DFT results

gaseous TaHF4⁺, doublet, rearranged, cation of: tetrafluorohydridotantalum; ωB97X-D3(BJ); distance between the tantalum and hydrogen atoms: 2.978 angstrom; shortest Ta–F distance: 1.812 angstrom